Calculated properties

When gaseous Fe(PF3)2 (name: bis(trifluorophosphine)iron) is calculated with binary-encounter-Bethe (BEB) theory on G0W0 levels//ωB97X-D3(BJ) (remark: not checked against measurements), the electron-impact ionization rate coefficient (Maxwellian electrons, kT = 2 eV) is 5.8e-16 m³/s, the electron-impact ionization rate coefficient (Maxwellian electrons, kT = 3 eV) is 3.3e-15 m³/s, the electron-impact ionization rate coefficient (Maxwellian electrons, kT = 5 eV) is 1.8e-14 m³/s and the electron-impact ionization rate coefficient (Maxwellian electrons, kT = 10 eV) is 9.5e-14 m³/s.

We ran binary-encounter-Bethe (BEB) theory on G0W0 levels//ωB97X-D3(BJ) on gaseous ScCl3(C2H4) (name: trichloro(ethylene)scandium) (remark: not checked against measurements) and found that its electron-impact ionization rate coefficient (Maxwellian electrons, kT = 2 eV) is 3.6e-16 m³/s, its electron-impact ionization rate coefficient (Maxwellian electrons, kT = 3 eV) is 3.5e-15 m³/s, its electron-impact ionization rate coefficient (Maxwellian electrons, kT = 5 eV) is 2.5e-14 m³/s and its electron-impact ionization rate coefficient (Maxwellian electrons, kT = 10 eV) is 1.3e-13 m³/s.

We ran binary-encounter-Bethe (BEB) theory on G0W0 levels//ωB97X-D3(BJ) on gaseous CoCl(CO)2 (name: dicarbonylchlorocobalt) (remark: not checked against measurements) and found that its electron-impact ionization rate coefficient (Maxwellian electrons, kT = 2 eV) is 3.3e-16 m³/s, its electron-impact ionization rate coefficient (Maxwellian electrons, kT = 3 eV) is 2.5e-15 m³/s, its electron-impact ionization rate coefficient (Maxwellian electrons, kT = 5 eV) is 1.5e-14 m³/s and its electron-impact ionization rate coefficient (Maxwellian electrons, kT = 10 eV) is 7.9e-14 m³/s.

We ran binary-encounter-Bethe (BEB) theory on G0W0 levels//ωB97X-D3(BJ) on gaseous VH(vinyl)3 (name: hydridotrivinylvanadium) (remark: not checked against measurements) and found that its electron-impact ionization rate coefficient (Maxwellian electrons, kT = 2 eV) is 8.5e-16 m³/s, its electron-impact ionization rate coefficient (Maxwellian electrons, kT = 3 eV) is 5.9e-15 m³/s, its electron-impact ionization rate coefficient (Maxwellian electrons, kT = 5 eV) is 3.4e-14 m³/s and its electron-impact ionization rate coefficient (Maxwellian electrons, kT = 10 eV) is 1.6e-13 m³/s.

When gaseous InMeF(dmp) (name: (3-dimethylaminopropyl)fluoro(methyl)indium) is calculated with binary-encounter-Bethe (BEB) theory on G0W0 levels//ωB97X-D3(BJ) (remark: not checked against measurements), the electron-impact ionization rate coefficient (Maxwellian electrons, kT = 2 eV) is 5.4e-16 m³/s, the electron-impact ionization rate coefficient (Maxwellian electrons, kT = 3 eV) is 4.5e-15 m³/s, the electron-impact ionization rate coefficient (Maxwellian electrons, kT = 5 eV) is 3e-14 m³/s and the electron-impact ionization rate coefficient (Maxwellian electrons, kT = 10 eV) is 1.6e-13 m³/s.

We ran binary-encounter-Bethe (BEB) theory on G0W0 levels//ωB97X-D3(BJ) on gaseous PH3 (name: phosphine) (remark: not checked against measurements) and found that its electron-impact ionization rate coefficient (Maxwellian electrons, kT = 2 eV) is 1.4e-16 m³/s, its electron-impact ionization rate coefficient (Maxwellian electrons, kT = 3 eV) is 1.2e-15 m³/s, its electron-impact ionization rate coefficient (Maxwellian electrons, kT = 5 eV) is 7.9e-15 m³/s and its electron-impact ionization rate coefficient (Maxwellian electrons, kT = 10 eV) is 4e-14 m³/s.

We ran binary-encounter-Bethe (BEB) theory on G0W0 levels//ωB97X-D3(BJ) on gaseous Sn(CF3) (name: (trifluoromethyl)tin) (remark: not checked against measurements) and found that its electron-impact ionization rate coefficient (Maxwellian electrons, kT = 2 eV) is 5.7e-16 m³/s, its electron-impact ionization rate coefficient (Maxwellian electrons, kT = 3 eV) is 3.1e-15 m³/s, its electron-impact ionization rate coefficient (Maxwellian electrons, kT = 5 eV) is 1.5e-14 m³/s and its electron-impact ionization rate coefficient (Maxwellian electrons, kT = 10 eV) is 6.5e-14 m³/s.

When gaseous F2 (name: fluorine) is calculated with binary-encounter-Bethe (BEB) theory on G0W0 levels//ωB97X-D3(BJ) (remark: not checked against measurements), the electron-impact ionization rate coefficient (Maxwellian electrons, kT = 2 eV) is 3.4e-18 m³/s, the electron-impact ionization rate coefficient (Maxwellian electrons, kT = 3 eV) is 7.1e-17 m³/s, the electron-impact ionization rate coefficient (Maxwellian electrons, kT = 5 eV) is 9.7e-16 m³/s and the electron-impact ionization rate coefficient (Maxwellian electrons, kT = 10 eV) is 9e-15 m³/s.

When gaseous OsO3F2 (name: difluorotrioxoosmium) is calculated with binary-encounter-Bethe (BEB) theory on G0W0 levels//ωB97X-D3(BJ) (remark: not checked against measurements), the electron-impact ionization rate coefficient (Maxwellian electrons, kT = 2 eV) is 4.2e-17 m³/s, the electron-impact ionization rate coefficient (Maxwellian electrons, kT = 3 eV) is 6.4e-16 m³/s, the electron-impact ionization rate coefficient (Maxwellian electrons, kT = 5 eV) is 6.7e-15 m³/s and the electron-impact ionization rate coefficient (Maxwellian electrons, kT = 10 eV) is 4.9e-14 m³/s.

When gaseous In(OEt)3 (name: triethoxoindium) is calculated with binary-encounter-Bethe (BEB) theory on G0W0 levels//ωB97X-D3(BJ) (remark: not checked against measurements), the electron-impact ionization rate coefficient (Maxwellian electrons, kT = 2 eV) is 5.3e-16 m³/s, the electron-impact ionization rate coefficient (Maxwellian electrons, kT = 3 eV) is 4.6e-15 m³/s, the electron-impact ionization rate coefficient (Maxwellian electrons, kT = 5 eV) is 3.2e-14 m³/s and the electron-impact ionization rate coefficient (Maxwellian electrons, kT = 10 eV) is 1.8e-13 m³/s.

We ran binary-encounter-Bethe (BEB) theory on G0W0 levels//ωB97X-D3(BJ) on gaseous PH(NMe2) (name: (dimethylamido)hydridophosphorus) (remark: not checked against measurements) and found that its electron-impact ionization rate coefficient (Maxwellian electrons, kT = 2 eV) is 7.5e-16 m³/s, its electron-impact ionization rate coefficient (Maxwellian electrons, kT = 3 eV) is 4.2e-15 m³/s, its electron-impact ionization rate coefficient (Maxwellian electrons, kT = 5 eV) is 2.2e-14 m³/s and its electron-impact ionization rate coefficient (Maxwellian electrons, kT = 10 eV) is 9.8e-14 m³/s.

When gaseous SnMeI (name: iodo(methyl)tin) is calculated with binary-encounter-Bethe (BEB) theory on G0W0 levels//ωB97X-D3(BJ) (remark: not checked against measurements), the electron-impact ionization rate coefficient (Maxwellian electrons, kT = 2 eV) is 9.9e-16 m³/s, the electron-impact ionization rate coefficient (Maxwellian electrons, kT = 3 eV) is 6.3e-15 m³/s, the electron-impact ionization rate coefficient (Maxwellian electrons, kT = 5 eV) is 3.2e-14 m³/s and the electron-impact ionization rate coefficient (Maxwellian electrons, kT = 10 eV) is 1.3e-13 m³/s.

We ran binary-encounter-Bethe (BEB) theory on G0W0 levels//ωB97X-D3(BJ) on gaseous AlF2I (name: difluoroiodoaluminium) (remark: not checked against measurements) and found that its electron-impact ionization rate coefficient (Maxwellian electrons, kT = 2 eV) is 2.2e-16 m³/s, its electron-impact ionization rate coefficient (Maxwellian electrons, kT = 3 eV) is 1.9e-15 m³/s, its electron-impact ionization rate coefficient (Maxwellian electrons, kT = 5 eV) is 1.3e-14 m³/s and its electron-impact ionization rate coefficient (Maxwellian electrons, kT = 10 eV) is 6.6e-14 m³/s.

When gaseous MoBr(CO)4 (name: bromotetracarbonylmolybdenum) is calculated with binary-encounter-Bethe (BEB) theory on G0W0 levels//ωB97X-D3(BJ) (remark: not checked against measurements), the electron-impact ionization rate coefficient (Maxwellian electrons, kT = 2 eV) is 8.8e-16 m³/s, the electron-impact ionization rate coefficient (Maxwellian electrons, kT = 3 eV) is 5.8e-15 m³/s, the electron-impact ionization rate coefficient (Maxwellian electrons, kT = 5 eV) is 3.2e-14 m³/s and the electron-impact ionization rate coefficient (Maxwellian electrons, kT = 10 eV) is 1.5e-13 m³/s.

We ran binary-encounter-Bethe (BEB) theory on G0W0 levels//ωB97X-D3(BJ) on gaseous TiCl(OH)3 (name: chlorotrihydroxotitanium) (remark: not checked against measurements) and found that its electron-impact ionization rate coefficient (Maxwellian electrons, kT = 2 eV) is 2.1e-16 m³/s, its electron-impact ionization rate coefficient (Maxwellian electrons, kT = 3 eV) is 2.1e-15 m³/s, its electron-impact ionization rate coefficient (Maxwellian electrons, kT = 5 eV) is 1.5e-14 m³/s and its electron-impact ionization rate coefficient (Maxwellian electrons, kT = 10 eV) is 8.4e-14 m³/s.

When gaseous Ga(NHMe)3 (name: tris(methylamido)gallium) is calculated with binary-encounter-Bethe (BEB) theory on G0W0 levels//ωB97X-D3(BJ) (remark: not checked against measurements), the electron-impact ionization rate coefficient (Maxwellian electrons, kT = 2 eV) is 7.9e-16 m³/s, the electron-impact ionization rate coefficient (Maxwellian electrons, kT = 3 eV) is 5.2e-15 m³/s, the electron-impact ionization rate coefficient (Maxwellian electrons, kT = 5 eV) is 3e-14 m³/s and the electron-impact ionization rate coefficient (Maxwellian electrons, kT = 10 eV) is 1.4e-13 m³/s.

We ran binary-encounter-Bethe (BEB) theory on G0W0 levels//ωB97X-D3(BJ) on gaseous Co(CO)2(NO)(CNMe) (name: dicarbonyl(methyl isocyanide)(nitrosyl)cobalt) (remark: not checked against measurements; spin-contaminated) and found that its electron-impact ionization rate coefficient (Maxwellian electrons, kT = 2 eV) is 7.4e-16 m³/s, its electron-impact ionization rate coefficient (Maxwellian electrons, kT = 3 eV) is 4.4e-15 m³/s, its electron-impact ionization rate coefficient (Maxwellian electrons, kT = 5 eV) is 2.4e-14 m³/s and its electron-impact ionization rate coefficient (Maxwellian electrons, kT = 10 eV) is 1.2e-13 m³/s.

When gaseous Ti(SH)3 (name: tris(sulfanyl)titanium) is calculated with binary-encounter-Bethe (BEB) theory on Hartree-Fock orbitals with an ωB97M-V threshold (remark: not checked against measurements; its ionization threshold is unsure), the electron-impact ionization rate coefficient (Maxwellian electrons, kT = 2 eV) is 5.7e-16 m³/s, the electron-impact ionization rate coefficient (Maxwellian electrons, kT = 3 eV) is 4.3e-15 m³/s and the electron-impact ionization rate coefficient (Maxwellian electrons, kT = 5 eV) is 2.6e-14 m³/s.

We ran binary-encounter-Bethe (BEB) theory on Hartree-Fock orbitals with an ωB97M-V threshold on gaseous La(NMe2)2(OH) (name: bis(dimethylamido)(hydroxo)lanthanum) (remark: not checked against measurements) and found that its electron-impact ionization rate coefficient (Maxwellian electrons, kT = 2 eV) is 1.1e-15 m³/s, its electron-impact ionization rate coefficient (Maxwellian electrons, kT = 3 eV) is 6.5e-15 m³/s, its electron-impact ionization rate coefficient (Maxwellian electrons, kT = 5 eV) is 3.5e-14 m³/s and its electron-impact ionization rate coefficient (Maxwellian electrons, kT = 10 eV) is 1.6e-13 m³/s.

We ran binary-encounter-Bethe (BEB) theory on Hartree-Fock orbitals with an ωB97M-V threshold on gaseous NHCl (name: chlorohydridonitrogen) (remark: not checked against measurements) and found that its electron-impact ionization rate coefficient (Maxwellian electrons, kT = 2 eV) is 1e-16 m³/s, its electron-impact ionization rate coefficient (Maxwellian electrons, kT = 3 eV) is 9e-16 m³/s and its electron-impact ionization rate coefficient (Maxwellian electrons, kT = 5 eV) is 6.3e-15 m³/s.

When gaseous pyrazole is calculated with binary-encounter-Bethe (BEB) theory on G0W0 levels//ωB97X-D3(BJ) (remark: not checked against measurements), the electron-impact ionization rate coefficient (Maxwellian electrons, kT = 2 eV) is 3.3e-16 m³/s, the electron-impact ionization rate coefficient (Maxwellian electrons, kT = 3 eV) is 2.4e-15 m³/s, the electron-impact ionization rate coefficient (Maxwellian electrons, kT = 5 eV) is 1.5e-14 m³/s and the electron-impact ionization rate coefficient (Maxwellian electrons, kT = 10 eV) is 7.5e-14 m³/s.

When gaseous GeF (name: fluorogermylidyne radical) is calculated with binary-encounter-Bethe (BEB) theory on G0W0 levels//ωB97X-D3(BJ) (remark: not checked against measurements), the electron-impact ionization rate coefficient (Maxwellian electrons, kT = 2 eV) is 4.5e-16 m³/s, the electron-impact ionization rate coefficient (Maxwellian electrons, kT = 3 eV) is 2.3e-15 m³/s, the electron-impact ionization rate coefficient (Maxwellian electrons, kT = 5 eV) is 1e-14 m³/s and the electron-impact ionization rate coefficient (Maxwellian electrons, kT = 10 eV) is 4e-14 m³/s.

When gaseous Hf(MeCp)2 (name: bis(methylcyclopentadienyl)hafnium) is calculated with binary-encounter-Bethe (BEB) theory on G0W0 levels//ωB97X-D3(BJ) (remark: not checked against measurements; a ground state's spin is unsure), the electron-impact ionization rate coefficient (Maxwellian electrons, kT = 2 eV) is 5.2e-15 m³/s, the electron-impact ionization rate coefficient (Maxwellian electrons, kT = 3 eV) is 2.1e-14 m³/s, the electron-impact ionization rate coefficient (Maxwellian electrons, kT = 5 eV) is 8.4e-14 m³/s and the electron-impact ionization rate coefficient (Maxwellian electrons, kT = 10 eV) is 3.2e-13 m³/s.

When gaseous SeH(NiPr2) (name: (diisopropylamido)hydridoselenium) is calculated with binary-encounter-Bethe (BEB) theory on Hartree-Fock orbitals with an ωB97M-V threshold (remark: not checked against measurements), the electron-impact ionization rate coefficient (Maxwellian electrons, kT = 2 eV) is 7.4e-16 m³/s, the electron-impact ionization rate coefficient (Maxwellian electrons, kT = 3 eV) is 5.1e-15 m³/s, the electron-impact ionization rate coefficient (Maxwellian electrons, kT = 5 eV) is 3.1e-14 m³/s and the electron-impact ionization rate coefficient (Maxwellian electrons, kT = 10 eV) is 1.6e-13 m³/s.

We ran binary-encounter-Bethe (BEB) theory on G0W0 levels//ωB97X-D3(BJ) on gaseous OsBr2 (name: osmium dibromide) (remark: not checked against measurements) and found that its electron-impact ionization rate coefficient (Maxwellian electrons, kT = 2 eV) is 5.4e-16 m³/s, its electron-impact ionization rate coefficient (Maxwellian electrons, kT = 3 eV) is 4.2e-15 m³/s, its electron-impact ionization rate coefficient (Maxwellian electrons, kT = 5 eV) is 2.5e-14 m³/s and its electron-impact ionization rate coefficient (Maxwellian electrons, kT = 10 eV) is 1.2e-13 m³/s.

We ran binary-encounter-Bethe (BEB) theory on G0W0 levels//ωB97X-D3(BJ) on gaseous ScCl (name: scandium monochloride) (remark: not checked against measurements; a ground state's spin is unsure; spin-contaminated) and found that its electron-impact ionization rate coefficient (Maxwellian electrons, kT = 2 eV) is 1.3e-15 m³/s, its electron-impact ionization rate coefficient (Maxwellian electrons, kT = 3 eV) is 6.1e-15 m³/s, its electron-impact ionization rate coefficient (Maxwellian electrons, kT = 5 eV) is 2.4e-14 m³/s and its electron-impact ionization rate coefficient (Maxwellian electrons, kT = 10 eV) is 8.7e-14 m³/s.

We ran binary-encounter-Bethe (BEB) theory on G0W0 levels//ωB97X-D3(BJ) on gaseous IrCp(NH3) (name: ammine(cyclopentadienyl)iridium) (remark: not checked against measurements) and found that its electron-impact ionization rate coefficient (Maxwellian electrons, kT = 2 eV) is 4.3e-15 m³/s, its electron-impact ionization rate coefficient (Maxwellian electrons, kT = 3 eV) is 1.8e-14 m³/s, its electron-impact ionization rate coefficient (Maxwellian electrons, kT = 5 eV) is 7e-14 m³/s and its electron-impact ionization rate coefficient (Maxwellian electrons, kT = 10 eV) is 2.5e-13 m³/s.

We ran binary-encounter-Bethe (BEB) theory on G0W0 levels//ωB97X-D3(BJ) on gaseous ZrMeF3 (name: trifluoro(methyl)zirconium) (remark: not checked against measurements) and found that its electron-impact ionization rate coefficient (Maxwellian electrons, kT = 2 eV) is 1e-16 m³/s, its electron-impact ionization rate coefficient (Maxwellian electrons, kT = 3 eV) is 1.1e-15 m³/s, its electron-impact ionization rate coefficient (Maxwellian electrons, kT = 5 eV) is 9e-15 m³/s and its electron-impact ionization rate coefficient (Maxwellian electrons, kT = 10 eV) is 5.7e-14 m³/s.

We ran binary-encounter-Bethe (BEB) theory on G0W0 levels//ωB97X-D3(BJ) on gaseous InHMeCl (name: chlorohydrido(methyl)indium) (remark: not checked against measurements) and found that its electron-impact ionization rate coefficient (Maxwellian electrons, kT = 2 eV) is 2.9e-16 m³/s, its electron-impact ionization rate coefficient (Maxwellian electrons, kT = 3 eV) is 2.5e-15 m³/s, its electron-impact ionization rate coefficient (Maxwellian electrons, kT = 5 eV) is 1.7e-14 m³/s and its electron-impact ionization rate coefficient (Maxwellian electrons, kT = 10 eV) is 8.4e-14 m³/s.

We ran binary-encounter-Bethe (BEB) theory on G0W0 levels//ωB97X-D3(BJ) on gaseous Al(OH2) (name: aquaaluminium) (remark: not checked against measurements; a structure keeps a stray imaginary mode) and found that its electron-impact ionization rate coefficient (Maxwellian electrons, kT = 2 eV) is 4.2e-15 m³/s, its electron-impact ionization rate coefficient (Maxwellian electrons, kT = 3 eV) is 1.4e-14 m³/s, its electron-impact ionization rate coefficient (Maxwellian electrons, kT = 5 eV) is 4e-14 m³/s and its electron-impact ionization rate coefficient (Maxwellian electrons, kT = 10 eV) is 1.1e-13 m³/s.

We ran binary-encounter-Bethe (BEB) theory on Hartree-Fock orbitals with an ωB97M-V threshold on gaseous NiF(dmamp) (name: (1-dimethylamino-2-methyl-2-propoxo)fluoronickel) (remark: not checked against measurements; its ionization threshold is unsure) and found that its electron-impact ionization rate coefficient (Maxwellian electrons, kT = 2 eV) is 2.4e-16 m³/s and its electron-impact ionization rate coefficient (Maxwellian electrons, kT = 3 eV) is 2.3e-15 m³/s.

We ran binary-encounter-Bethe (BEB) theory on G0W0 levels//ωB97X-D3(BJ) on gaseous TiFCl (name: chlorofluorotitanium) (remark: not checked against measurements) and found that its electron-impact ionization rate coefficient (Maxwellian electrons, kT = 2 eV) is 2.8e-16 m³/s, its electron-impact ionization rate coefficient (Maxwellian electrons, kT = 3 eV) is 2e-15 m³/s, its electron-impact ionization rate coefficient (Maxwellian electrons, kT = 5 eV) is 1.2e-14 m³/s and its electron-impact ionization rate coefficient (Maxwellian electrons, kT = 10 eV) is 6.1e-14 m³/s.